Simulation summary

Ba₃Ca (112̄0) surface (space group P6̄m2), 6.3 Å thick by PBEsol (remark: doubtful: a label or description may not fit the structure that was computed) => surface energy 0.39 J m⁻²
CdSnSiO₅ (space group C2/c), In substituting for Si (In_Si), sublattice concentration 1/4 by AM05 => net spin magnetisation per cell 0.999 Bohr magnetons, largest local magnetic moment (spin contribution) 0.211 Bohr magnetons
Sr₃CaZn₂, slab cut parallel to the (110) plane, thickness of about 8 Å, with substitution of the outermost Ca by Cd by PBEsol => work function φ 2.68 eV
CaPS₃ (space group R3̄), two-dimensional crystal, 1 monolayer by HISS => computed smallest valence-to-conduction band gap at the same k-point 4.487 eV, reciprocal of the direction-averaged inverse hole effective mass 1.613 m_e
Hg₃Zn₅S₅Se₃ (space group P3m1), neutral Se monovacancy (V_Se) (next to 4 Zn), 48 atoms per supercell by r2SCANh => computed largest energy gap near the Fermi level 0.899 eV, computed HOMO-LUMO gap 0.899 eV
Ta₂Co₃Cu₃ (010) surface (space group Cm), 3.6 Å thick by HSE06 (remark: doubtful: it includes the strain energy of another functional's geometry) => surface energy 1.70 J m⁻²
MnSeF (space group P3m1), two-dimensional crystal, 1 monolayer by r2SCAN (remark: doubtful: it includes the strain energy of another functional's geometry) => ΔH_f -1.56 eV per atom
VRuO₃ (space group P1̄) by SevenNet-0 (machine-learned potential) => bulk modulus B_0 199 GPa